First-principles data

gas-phase reaction e + SeCl(SH) → SH⁺ + SeCl + 2e
functional: r²SCAN-D4//ωB97X-D3(BJ)
remark: not checked against measurements
thermochemical threshold energy at 0 K: 12.78 eV

F⁻ + CF₃CFCl⁺ ion-pair channel of gas-phase C₂F₅Cl under electron impact, parent molecule: chloropentafluoroethane
functional: CCSD(T)//ωB97X-D3(BJ)
remark: not checked against measurements
thermochemical threshold energy at 0 K: 10.59 eV

the gas-phase dissociative ionization e⁻ + SiH(OMe)2 → Si(OMe)2⁺ + H + 2 e⁻
functional: r²SCAN-D4//ωB97X-D3(BJ)
remark: not checked against measurements
thermochemical threshold energy at 0 K: 10.19 eV

gas-phase reaction e + TaCl₅(NH₃) → NH₃⁺ + TaCl₅ + 2e
functional: ωB97M-V//ωB97X-D3(BJ)
remark: not checked against measurements
thermochemical threshold energy at 0 K: 11.34 eV

the gas-phase ion-pair formation e⁻ + NbOF2 → NbF2⁺ + O⁻ + e⁻
functional: CCSD(T)//ωB97X-D3(BJ)
remark: not checked against measurements; some of this molecule's thresholds have a large triples correction
thermochemical threshold energy at 0 K: 14.10 eV

Br-atom loss on electron ionization of gaseous HfBr₂ (products: HfBr⁺ + Br + 2 e⁻)
functional: PBE0-D3(BJ)//ωB97X-D3(BJ)
remark: not checked against measurements
thermochemical threshold energy at 0 K: 11.46 eV

dissociative electron capture by gaseous TiF₃(NH₃) to give TiF₂(NH₃) + F⁻
functional: ωB97M-V//ωB97X-D3(BJ)
remark: not checked against measurements
thermochemical threshold energy at 0 K: 2.77 eV

gas-phase DEA reaction RuCl(CO)₃ + e⁻ → Ru(CO)₃⁻ + Cl
functional: r²SCAN-D4//ωB97X-D3(BJ)
remark: not checked against measurements
thermochemical threshold energy at 0 K: 1.49 eV

the gas-phase dissociative electron attachment e⁻ + Ru(CO)4(N2) → Ru(CO)4⁻ + N2
functional: ωB97M-V//ωB97X-D3(BJ)
remark: not checked against measurements
thermochemical threshold energy at 0 K: -1.40 eV

gas-phase reaction e + Mo(CO)(NO) → CO⁺ + Mo(NO) + 2e
functional: ωB97M-V//ωB97X-D3(BJ)
remark: not checked against measurements; a ground state's spin is unsure; spin-contaminated
thermochemical threshold energy at 0 K: 15.19 eV

gas-phase ion-pair formation e⁻ + RhCp(C2Me2)(CO) → RhCp(C2Me2)⁻ + CO⁺ + e⁻, C2Me2: 2-butyne
functional: PBE0-D3(BJ)//ωB97X-D3(BJ)
remark: not checked against measurements
thermochemical threshold energy at 0 K: 14.75 eV

the gas-phase dissociative ionization e⁻ + BCl2(OtBu) → BCl2⁺ + OtBu + 2 e⁻
functional: ωB97M-V//ωB97X-D3(BJ)
remark: not checked against measurements
thermochemical threshold energy at 0 K: 13.09 eV

gas-phase reaction e + NbCl₅(PH₃) → PH₃⁺ + NbCl₅ + 2e
functional: r²SCAN-D4//ωB97X-D3(BJ)
remark: not checked against measurements
thermochemical threshold energy at 0 K: 10.20 eV

polar dissociation of an isolated NbH₃ molecule by electron impact to isomerized NbH₂⁺ and H⁻
functional: ωB97M-V//ωB97X-D3(BJ)
remark: not checked against measurements; a structure keeps a stray imaginary mode
thermochemical threshold energy at 0 K: 9.04 eV

gas-phase dissociative electron attachment e⁻ + SnMe(OH)2 → Sn(OH)2 + CH3⁻
functional: B2GP-PLYP-D3(BJ)//ωB97X-D3(BJ)
remark: not checked against measurements
thermochemical threshold energy at 0 K: 0.73 eV

gas-phase dissociative electron attachment e⁻ + Co(MeCp)H → Co(MeCp)⁻ + H
functional: PBE0-D3(BJ)//ωB97X-D3(BJ)
remark: not checked against measurements
thermochemical threshold energy at 0 K: 2.21 eV

the gas-phase dissociative electron attachment e⁻ + BN → N + B⁻, parent molecule: boron mononitride
functional: ωB97M-V//ωB97X-D3(BJ)
remark: not checked against measurements
thermochemical threshold energy at 0 K: 4.24 eV

gas-phase dissociative ionization e⁻ + Zn(acac) → Zn + acac⁺ (rearranged) + 2 e⁻, acac: acetylacetonato
functional: B2GP-PLYP-D3(BJ)//ωB97X-D3(BJ)
remark: not checked against measurements
thermochemical threshold energy at 0 K: 10.13 eV

gas-phase dissociative ionization e⁻ + SiMeI → SiMe⁺ + I + 2 e⁻
functional: r²SCAN-D4//ωB97X-D3(BJ)
remark: not checked against measurements
thermochemical threshold energy at 0 K: 10.25 eV

dissociative electron capture by gaseous XeF₃ to give XeF₂ + F⁻
functional: ωB97M-V//ωB97X-D3(BJ)
remark: not checked against measurements
thermochemical threshold energy at 0 K: -3.15 eV

gas-phase dissociative ionization e⁻ + GaEtCl2 → GaEtCl + Cl⁺ + 2 e⁻
functional: PBE0-D3(BJ)//ωB97X-D3(BJ)
remark: not checked against measurements
thermochemical threshold energy at 0 K: 17.27 eV

the gas-phase dissociative ionization e⁻ + ZnS → Zn⁺ + S + 2 e⁻
functional: CCSD(T)//ωB97X-D3(BJ)
remark: not checked against measurements
thermochemical threshold energy at 0 K: 10.79 eV

dissociative electron capture by gaseous ClNO to give NCl + O⁻
functional: r²SCAN-D4//ωB97X-D3(BJ)
remark: not checked against measurements
thermochemical threshold energy at 0 K: 3.86 eV

gas-phase reaction e + Bi(NH₂)₃ → NH₂⁺ + Bi(NH₂)₂ + 2e
functional: CCSD(T)//ωB97X-D3(BJ)
remark: not checked against measurements
thermochemical threshold energy at 0 K: 13.63 eV